First-principles data

crystal  space group  system  functional  remark  result
alpha-MoSi2  I4/mmm  Y on Mo's site  RPBE  not checked against measurements  lowest principal value of the elastic dipole (positive if it expands the crystal) 15.8 eV; middle principal value of the elastic dipole (positive if it expands the crystal) 15.8 eV; highest principal value of the elastic dipole (positive if it expands the crystal) 24.1 eV
gas-phase ion-pair formation e⁻ + GaMe(OEt) → GaMe⁺ + OEt⁻ + e⁻  -  -  ωB97M-V//ωB97X-D3(BJ)  not checked against measurements  thermochemical threshold energy at 0 K 8.44 eV
gaseous RhCp(CO)(PMe3)  -  name: carbonyl(cyclopentadienyl)(trimethylphosphine)rhodium  binary-encounter-Bethe (BEB) theory on Hartree-Fock orbitals with an ωB97M-V threshold  not checked against measurements; Hartree-Fock's electronic state may differ from DFT's  total electron-impact ionization cross section at 8 eV 0.390 Å²; total electron-impact ionization cross section at 10 eV 1.24 Å²; total electron-impact ionization cross section at 12 eV 2.56 Å²; total electron-impact ionization cross section at 15 eV 5.15 Å²; total electron-impact ionization cross section at 20 eV 11.3 Å²; total electron-impact ionization cross section at 30 eV 20.8 Å²
Mn on the Ni site at the Σ3 (111)[11̄0] symmetric tilt grain boundary of CsCl-type NiAl  -  7.04 solute atoms per nm²  r2SCAN + Landauer transport  this method missed its lab check on pure metals' clean boundaries; what a magnetic solute adds depends strongly on the functional; may not be converged  specific resistance of one spin channel alone (spin up) 1.48 fΩ m²; specific resistance of one spin channel alone (spin down) 6.41 fΩ m²